Computed values

## TiN/o-Hf₀.₅Zr₀.₅O₂/TiN stack in short circuit ((001)-oriented Pca2_1 film, Ti-terminated (111) electrodes), 8 cation planes thick, ordered alloy, rock-salt TiN strained to fit the film, abrupt single-domain model, polarization counted from cubic fluorite, with W in place of all the outermost cations and 1 O added for each outermost cation at its top interface, polarized toward the top interface
RPBE on r2SCAN+rVV10 geometries results
remark: the same calculation in HSE06 missed its lab check; sensitive to spin
Φn (P pointing away from the interface): 0.94 eV
φBn at the interface where P points from the film into the electrode: 2.08 eV
hole Schottky barrier height with polarization pointing away from the interface: 3.27 eV
hole Schottky barrier height with polarization pointing toward the interface: 2.14 eV

## short-circuited W(110)/Pca2_1-ZrO₂(001)/W(110) heterostructure, 8 cation planes thick, bcc W strained to fit the film, abrupt single-domain model, polarization counted from cubic fluorite, with 1/2 H added for each outermost cation at its top interface, polarized toward the top interface
PBEsol on r2SCAN+rVV10 geometries results
remark: the same calculation in HSE06 missed its lab check
Φn (P pointing away from the interface): 1.32 eV
φBn at the interface where P points from the film into the electrode: 1.46 eV
hole Schottky barrier height with polarization pointing away from the interface: 2.53 eV
hole Schottky barrier height with polarization pointing toward the interface: 2.39 eV

## a shorted capacitor of polar (Pca21) Hf0.5Zr0.5O2 (001) between Ta-ended TaN(111) electrodes, 8 cation planes thick, ordered alloy, rock-salt TaN strained to fit the film, abrupt single-domain model, polarization counted from cubic fluorite, with 1/2 F added for each outermost cation at its top interface, polarized toward the top interface
PBEsol on r2SCAN+rVV10 geometries results
remark: the same calculation in HSE06 missed its lab check; an electrode reconstructed
Φn (P pointing away from the interface): 0.82 eV
φBn at the interface where P points from the film into the electrode: 0.71 eV
hole Schottky barrier height with polarization pointing away from the interface: 3.23 eV
hole Schottky barrier height with polarization pointing toward the interface: 3.34 eV

## a shorted capacitor of tetragonal (P4mm) PbTiO3 (001) on SrO-ended SrRuO3(001) and under SrO-ended SrVO3(001), 17 cation planes thick, ending in TiO2, cubic perovskite SrRuO3 and cubic perovskite SrVO3 strained to fit the film, abrupt single-domain model, polarized away from the top interface, reached by spontaneous reversal from the opposite polarity
RPBE on r2SCAN+rVV10 geometries results
remark: the same calculation in HSE06 missed its lab check; carriers spilled into the film in r2SCAN+rVV10, so barriers and fields reflect a pinned band edge, not the interface
Φn (P pointing away from the interface): 0.85 eV
φBn at the interface where P points from the film into the electrode: -0.25 eV
hole Schottky barrier height with polarization pointing away from the interface: 0.85 eV
hole Schottky barrier height with polarization pointing toward the interface: 1.95 eV

## a shorted capacitor of wurtzite Al0.67Sc0.33N (0001) between Pt(111) electrodes, 8 cation planes thick, ordered alloy with zigzag chains of the rarer cation, fcc Pt strained to fit the film, abrupt single-domain model, with W in place of the metal of the electrode's first plane at its top interface, polarized away from the top interface
PBEsol on r2SCAN+rVV10 geometries results
remark: the same calculation in HSE06 missed its lab check
Φn (P pointing away from the interface): 0.49 eV
φBn at the interface where P points from the film into the electrode: 1.96 eV
hole Schottky barrier height with polarization pointing away from the interface: 2.43 eV
hole Schottky barrier height with polarization pointing toward the interface: 0.97 eV

## a shorted capacitor of wurtzite Al0.67Sc0.33N (0001) between Ti-ended TiN(111) electrodes, 8 cation planes thick, ordered alloy with zigzag chains of the rarer cation, rock-salt TiN strained to fit the film, abrupt single-domain model, with Ta in place of the metal of the electrode's first plane at its top interface, polarized toward the top interface
HSE06 band edges on the r2SCAN+rVV10 line-up results
remark: this method missed its lab check; the electrode is strained by up to 5.6%
Φn (P pointing away from the interface): 1.01 eV
φBn at the interface where P points from the film into the electrode: 1.89 eV
hole Schottky barrier height with polarization pointing away from the interface: 3.27 eV
hole Schottky barrier height with polarization pointing toward the interface: 2.39 eV

## short-circuited RuAl/PbTiO₃/RuAl (001) heterostructure with Ru-terminated RuAl and with PbTiO₃ in the tetragonal P4mm phase, 16 cation planes thick, ending in TiO₂ below and PbO above, CsCl-type RuAl strained to fit the film, abrupt single-domain model, polarized away from the top interface
r2SCAN+rVV10 results
remark: the same calculation in HSE06 missed its lab check; the electrode is strained by up to 8.0%; carriers spilled into the film in r2SCAN+rVV10, so barriers and fields reflect a pinned band edge, not the interface
Φn (P pointing away from the interface): 0.34 eV
φBn at the interface where P points from the film into the electrode: -0.23 eV
hole Schottky barrier height with polarization pointing away from the interface: 1.68 eV
hole Schottky barrier height with polarization pointing toward the interface: 2.25 eV

## short-circuited Ru(0001)/Pca2_1-Hf₀.₅Zr₀.₅O₂(111)/Ru(0001) heterostructure, N = 6 cation planes, ordered solid solution, hcp Ru coherently strained to the film, abrupt single-domain slab, P measured from cubic Fm-3m fluorite, one monolayer of W in place of the top electrode's first plane, polarized away from the top interface
r2SCAN+rVV10 results
remark: the same calculation in HSE06 missed its lab check
Φn (P pointing away from the interface): 1.55 eV
φBn at the interface where P points from the film into the electrode: 2.05 eV
hole Schottky barrier height with polarization pointing away from the interface: 3.01 eV
hole Schottky barrier height with polarization pointing toward the interface: 2.52 eV

## short-circuited metal-insulator-metal stack (metal: Mo(110), insulator: wurtzite Al₀.₆₇Sc₀.₃₃N(0001)), 8 cation planes thick, ordered alloy with zigzag chains of the rarer cation, bcc Mo strained to fit the film, abrupt single-domain model, with Ta in place of the metal of the electrode's first plane at its top interface, polarized toward the top interface
LDA on r2SCAN+rVV10 geometries results
remark: the same calculation in HSE06 missed its lab check
Φn (P pointing away from the interface): 0.79 eV
φBn at the interface where P points from the film into the electrode: 1.12 eV
hole Schottky barrier height with polarization pointing away from the interface: 2.03 eV
hole Schottky barrier height with polarization pointing toward the interface: 1.70 eV

## wurtzite-phase Ga₀.₆₇Sc₀.₃₃N (0001) layer between two grounded Ta-terminated TaC (111) contacts, 8-cation-layer film, minority cations ordered in zigzag chains, NaCl-type TaC electrodes strained to the film's lattice, monodomain, sharp interfaces
PBEsol on r2SCAN+rVV10 geometries results
remark: the same calculation in HSE06 missed its lab check; a band edge may be pinned at the Fermi level
Φn (P pointing away from the interface): 1.03 eV
φBn at the interface where P points from the film into the electrode: 0.26 eV
hole Schottky barrier height with polarization pointing away from the interface: 1.99 eV
hole Schottky barrier height with polarization pointing toward the interface: 2.76 eV

## polar o-phase (Pca21) Hf₀.₅Zr₀.₅O₂ (111) layer between two grounded Ir (111) contacts, 6 cation planes thick, ordered alloy, fcc Ir strained to fit the film, abrupt single-domain model, polarization counted from cubic fluorite, with 1 O added for each outermost cation at its top interface, polarized away from the top interface
LDA on r2SCAN+rVV10 geometries results
remark: the same calculation in HSE06 missed its lab check
Φn (P pointing away from the interface): 2.77 eV
φBn at the interface where P points from the film into the electrode: 1.96 eV
hole Schottky barrier height with polarization pointing away from the interface: 1.13 eV
hole Schottky barrier height with polarization pointing toward the interface: 1.93 eV

## short-circuited W(110)/Pca2_1-HfO₂(001)/W(110) heterostructure, 8 cation planes thick, bcc W strained to fit the film, abrupt single-domain model, polarization counted from cubic fluorite, with 1/2 O added and 1/2 H added for each outermost cation at its top interface, polarized toward the top interface
PBEsol with a finer k-mesh on r2SCAN+rVV10 geometries results
remark: the same calculation in HSE06 missed its lab check
Φn (P pointing away from the interface): 1.56 eV
φBn at the interface where P points from the film into the electrode: 1.82 eV
hole Schottky barrier height with polarization pointing away from the interface: 2.82 eV
hole Schottky barrier height with polarization pointing toward the interface: 2.57 eV

## tetragonal (P4mm) BaTiO₃(001) sandwiched between short-circuited Fe(001) electrodes, 16 cation planes thick, ending in TiO2 below and BaO above, bcc Fe strained to fit the film, abrupt single-domain model, polarized away from the top interface, reached by spontaneous reversal from the opposite polarity
r2SCAN+rVV10 results
remark: the same calculation in HSE06 missed its lab check; carriers spilled into the film in r2SCAN+rVV10, so barriers and fields reflect a pinned band edge, not the interface
Φn (P pointing away from the interface): -0.11 eV
φBn at the interface where P points from the film into the electrode: -0.14 eV
hole Schottky barrier height with polarization pointing away from the interface: 2.33 eV
hole Schottky barrier height with polarization pointing toward the interface: 2.37 eV

## short-circuited metal-insulator-metal stack (metal: Rh(111), insulator: wurtzite Ga₀.₆₇Sc₀.₃₃N(0001)), MFM stack with abrupt interfaces, single-domain FE of 8 cation layers, lower-fraction cation in ordered zigzag chains, FCC rhodium strained to the FE lattice
HSE06 band edges on the r2SCAN+rVV10 line-up results
remark: this method missed its lab check
Φn (P pointing away from the interface): 2.22 eV
φBn at the interface where P points from the film into the electrode: 2.51 eV
hole Schottky barrier height with polarization pointing away from the interface: 2.11 eV
hole Schottky barrier height with polarization pointing toward the interface: 1.82 eV

## short-circuited Ru(0001)/Pca2_1-HfO₂(111)/Ru(0001) heterostructure, 6 cation planes thick, hcp Ru strained to fit the film, abrupt single-domain model, polarization counted from cubic fluorite, with 1/2 O removed for each outermost cation at its top interface, polarized toward the top interface
LDA on r2SCAN+rVV10 geometries results
remark: the same calculation in HSE06 missed its lab check
Φn (P pointing away from the interface): 1.65 eV
φBn at the interface where P points from the film into the electrode: 1.50 eV
hole Schottky barrier height with polarization pointing away from the interface: 2.61 eV
hole Schottky barrier height with polarization pointing toward the interface: 2.76 eV

## shorted capacitor of wurtzite Al0.67Sc0.33N (0001) on Pt(111) and under Nb-ended NbN(111), 8 cation planes thick, ordered alloy with zigzag chains of the rarer cation, fcc Pt and rock-salt NbN strained to fit the film, abrupt single-domain model, polarized away from the top interface
PBEsol with a finer k-mesh on r2SCAN+rVV10 geometries results
remark: the same calculation in HSE06 missed its lab check; the top electrode is strained by up to 5.0%
Φn (P pointing away from the interface): 1.00 eV
φBn at the interface where P points from the film into the electrode: 1.91 eV
hole Schottky barrier height with polarization pointing away from the interface: 1.87 eV
hole Schottky barrier height with polarization pointing toward the interface: 0.97 eV

## short-circuited CoAl/KNbO₃/CoAl (001) heterostructure with Co-terminated CoAl and with KNbO₃ in the tetragonal P4mm phase, 16 cation planes thick, ending in NbO2 below and KO above, CsCl-type CoAl strained to fit the film, abrupt single-domain model, polarized toward the top interface, reached by spontaneous reversal from the opposite polarity
LDA on r2SCAN+rVV10 geometries results
remark: the same calculation in HSE06 missed its lab check; sensitive to the k-mesh; carriers spilled into the film in r2SCAN+rVV10, so barriers and fields reflect a pinned band edge, not the interface
Φn (P pointing away from the interface): 0.23 eV
φBn at the interface where P points from the film into the electrode: -0.23 eV
hole Schottky barrier height with polarization pointing away from the interface: 1.29 eV
hole Schottky barrier height with polarization pointing toward the interface: 1.75 eV

## short-circuited metal-insulator-metal stack (metal: Ag(111), insulator: wurtzite Ga₀.₆₇Sc₀.₃₃N(0001)), MFM stack with abrupt interfaces, single-domain FE of 8 cation layers, lower-fraction cation in ordered zigzag chains, FCC silver strained to the FE lattice
PBEsol with a finer k-mesh on r2SCAN+rVV10 geometries results
remark: the same calculation in HSE06 missed its lab check
Φn (P pointing away from the interface): 2.06 eV
φBn at the interface where P points from the film into the electrode: 1.36 eV
hole Schottky barrier height with polarization pointing away from the interface: 0.95 eV
hole Schottky barrier height with polarization pointing toward the interface: 1.65 eV

## short-circuited metal-ferroelectric-metal capacitor of P4mm PbTiO₃(001) with RuO₂-terminated SrRuO₃(001) as the metal, t = 17 cation planes, PbO termination, cubic SrRuO₃ perovskite electrodes at the film's in-plane lattice constant, abrupt monodomain slab, complete Ca substitution of the film's top terminal cation plane, P away from the top
PBEsol on r2SCAN+rVV10 geometries results
remark: the same calculation in HSE06 missed its lab check; sensitive to spin; a band edge is near the Fermi level in r2SCAN+rVV10, so carriers may spill into the film
Φn (P pointing away from the interface): 1.18 eV
φBn at the interface where P points from the film into the electrode: -0.08 eV
hole Schottky barrier height with polarization pointing away from the interface: 0.44 eV
hole Schottky barrier height with polarization pointing toward the interface: 1.70 eV

## a shorted capacitor of wurtzite Al0.67Sc0.33N (0001) on Pt(111) and under Zr-ended ZrN(111), 8 cation planes thick, ordered alloy with zigzag chains of the rarer cation, fcc Pt and rock-salt ZrN strained to fit the film, abrupt single-domain model, polarized toward the top interface
RPBE on r2SCAN+rVV10 geometries results
remark: the same calculation in HSE06 missed its lab check
Φn (P pointing away from the interface): 1.48 eV
φBn at the interface where P points from the film into the electrode: 0.31 eV
hole Schottky barrier height with polarization pointing away from the interface: 1.19 eV
hole Schottky barrier height with polarization pointing toward the interface: 2.35 eV

## short-circuited Ru(0001)/Pca2_1-ZrO₂(111)/Ru(0001) heterostructure, 6 cation planes thick, hcp Ru strained to fit the film, abrupt single-domain model, polarization counted from cubic fluorite, with 1/2 O removed for each outermost cation at its top interface, polarized away from the top interface
r2SCAN+rVV10 results
remark: the same calculation in HSE06 missed its lab check
Φn (P pointing away from the interface): 1.43 eV
φBn at the interface where P points from the film into the electrode: 1.83 eV
hole Schottky barrier height with polarization pointing away from the interface: 2.92 eV
hole Schottky barrier height with polarization pointing toward the interface: 2.52 eV

## RuO₂/o-Hf₀.₅Zr₀.₅O₂/RuO₂ stack in short circuit ((001)-oriented Pca2_1 film, O-terminated (100) electrodes), 10 cation planes thick, ordered alloy, rutile RuO2 strained to fit the film, abrupt single-domain model, polarization counted from cubic fluorite
TASK on r2SCAN+rVV10 geometries results
remark: the same calculation in HSE06 missed its lab check; sensitive to spin
Φn (P pointing away from the interface): 4.15 eV
φBn at the interface where P points from the film into the electrode: 2.37 eV
hole Schottky barrier height with polarization pointing away from the interface: 1.16 eV
hole Schottky barrier height with polarization pointing toward the interface: 2.94 eV

## short-circuited metal-insulator-metal stack (metal: W(110), insulator: wurtzite Al₀.₆₇Sc₀.₃₃N(0001)), 8 cation planes thick, ordered alloy with zigzag chains of the rarer cation, bcc W strained to fit the film, abrupt single-domain model, with 2/3 N added for each outermost cation at its top interface, polarized toward the top interface
r2SCAN+rVV10 results
remark: the same calculation in HSE06 missed its lab check
Φn (P pointing away from the interface): 0.93 eV
φBn at the interface where P points from the film into the electrode: 2.03 eV
hole Schottky barrier height with polarization pointing away from the interface: 2.43 eV
hole Schottky barrier height with polarization pointing toward the interface: 1.33 eV

## wurtzite-phase AlN (0001) layer between two grounded Ti-terminated TiN (111) contacts, 8 cation planes thick, rock-salt TiN strained to fit the film, abrupt single-domain model, with 1 N added for each outermost cation at its top interface, polarized toward the top interface
PBEsol on r2SCAN+rVV10 geometries results
remark: the same calculation in HSE06 missed its lab check
Φn (P pointing away from the interface): 1.86 eV
φBn at the interface where P points from the film into the electrode: 2.71 eV
hole Schottky barrier height with polarization pointing away from the interface: 2.38 eV
hole Schottky barrier height with polarization pointing toward the interface: 1.53 eV

## a shorted capacitor of polar (Pca21) Hf0.5Zr0.5O2 (001) between Mo(110) electrodes, 8 cation planes thick, ordered alloy, bcc Mo strained to fit the film, single domain, polarization counted from cubic fluorite, with Sn in place of all the outermost cations at its top interface, polarized away from the top interface
r2SCAN+rVV10 results
remark: the same calculation in HSE06 missed its lab check; an interface reacted
Φn (P pointing away from the interface): 2.38 eV
φBn at the interface where P points from the film into the electrode: 1.50 eV
hole Schottky barrier height with polarization pointing away from the interface: 2.21 eV
hole Schottky barrier height with polarization pointing toward the interface: 3.10 eV

## short-circuited metal-insulator-metal stack (metal: Pd(111), insulator: wurtzite Ga₀.₆₇Sc₀.₃₃N(0001)), MFM stack with abrupt interfaces, single-domain FE of 8 cation layers, lower-fraction cation in ordered zigzag chains, FCC palladium strained to the FE lattice
spin-polarized r2SCAN+rVV10 on geometries relaxed without spin results
remark: the same calculation in HSE06 missed its lab check
Φn (P pointing away from the interface): 2.25 eV
φBn at the interface where P points from the film into the electrode: 2.09 eV
hole Schottky barrier height with polarization pointing away from the interface: 1.23 eV
hole Schottky barrier height with polarization pointing toward the interface: 1.39 eV

## short-circuited MoN/wz-Al₀.₈₆B₀.₁₄N/MoN heterostructure (Mo-terminated electrodes, all layers (0001)-oriented), 8 cation planes thick, ordered alloy with zigzag chains of the rarer cation, NiAs-type MoN strained to fit the film, single domain
LDA on r2SCAN+rVV10 geometries results
remark: the same calculation in HSE06 missed its lab check; the electrode is strained by up to 6.4%; an interface reacted
Φn (P pointing away from the interface): 2.05 eV
φBn at the interface where P points from the film into the electrode: 2.22 eV
hole Schottky barrier height with polarization pointing away from the interface: 2.47 eV
hole Schottky barrier height with polarization pointing toward the interface: 2.30 eV

## tetragonal (P4mm) BaTiO₃(001) sandwiched between short-circuited V(001) electrodes, 17 cation planes thick, ending in BaO, bcc V strained to fit the film, started as one domain, polarity named as it started
PBEsol with a finer k-mesh on r2SCAN+rVV10 geometries results
remark: the same calculation in HSE06 missed its lab check; the electrode is strained by up to 5.9%; the film split into two opposed domains, so its polarization and field are only means; carriers spilled into the film in r2SCAN+rVV10, so barriers and fields reflect a pinned band edge, not the interface; rough, as the potential in the film isn't linear
Φn (P pointing away from the interface): -0.43 eV
φBn at the interface where P points from the film into the electrode: -0.47 eV
hole Schottky barrier height with polarization pointing away from the interface: 2.19 eV
hole Schottky barrier height with polarization pointing toward the interface: 2.22 eV

## IrO₂/o-Hf₀.₅Zr₀.₅O₂/IrO₂ stack in short circuit ((001)-oriented Pca2_1 film, O-terminated (100) electrodes), 8 cation planes thick, ordered alloy, rutile IrO2 strained to fit the film, abrupt single-domain model, polarization counted from cubic fluorite, with 1/2 O added and 1/2 H added for each outermost cation at its top interface, polarized toward the top interface
spin-polarized r2SCAN+rVV10 on geometries relaxed without spin results
remark: the same calculation in HSE06 missed its lab check; sensitive to spin
Φn (P pointing away from the interface): 3.57 eV
φBn at the interface where P points from the film into the electrode: 3.76 eV
hole Schottky barrier height with polarization pointing away from the interface: 1.06 eV
hole Schottky barrier height with polarization pointing toward the interface: 0.87 eV

## short-circuited W(110)/Pca2_1-Hf₀.₅Zr₀.₅O₂(001)/W(110) heterostructure, 8 cation planes thick, ordered alloy, bcc W strained to fit the film, abrupt single-domain model, polarization counted from cubic fluorite, with Zr in place of all the outermost cations at its top interface, polarized toward the top interface
HSE06 band edges on the r2SCAN+rVV10 line-up results
remark: this method missed its lab check
Φn (P pointing away from the interface): 1.99 eV
φBn at the interface where P points from the film into the electrode: 2.53 eV
hole Schottky barrier height with polarization pointing away from the interface: 3.78 eV
hole Schottky barrier height with polarization pointing toward the interface: 3.24 eV

## short-circuited IrAl/KNbO₃/IrAl (001) heterostructure with Ir-terminated IrAl and with KNbO₃ in the tetragonal P4mm phase, 16 cation planes thick, ending in NbO2 below and KO above, CsCl-type IrAl strained to fit the film, abrupt single-domain model, polarized toward the top interface, reached by spontaneous reversal from the opposite polarity
r2SCAN+rVV10 results
remark: the same calculation in HSE06 missed its lab check; the electrode is strained by up to 6.1%; sensitive to the k-mesh; carriers spilled into the film in r2SCAN+rVV10, so barriers and fields reflect a pinned band edge, not the interface
Φn (P pointing away from the interface): 0.13 eV
φBn at the interface where P points from the film into the electrode: -0.30 eV
hole Schottky barrier height with polarization pointing away from the interface: 1.85 eV
hole Schottky barrier height with polarization pointing toward the interface: 2.28 eV

## short-circuited CoSi₂/o-Hf₀.₅Zr₀.₅O₂/CoSi₂ heterostructure (polar Pca2_1 phase, Si-terminated electrodes, all layers (001)-oriented), 8 cation planes thick, ordered alloy, fluorite-type CoSi2 strained to fit the film, abrupt single-domain model, polarization counted from cubic fluorite, with 1/2 F added for each outermost cation at its top interface, polarized away from the top interface
RPBE on r2SCAN+rVV10 geometries results
remark: the same calculation in HSE06 missed its lab check; the electrode is strained by up to 5.1%; an electrode reconstructed
Φn (P pointing away from the interface): 1.37 eV
φBn at the interface where P points from the film into the electrode: 1.40 eV
hole Schottky barrier height with polarization pointing away from the interface: 2.76 eV
hole Schottky barrier height with polarization pointing toward the interface: 2.73 eV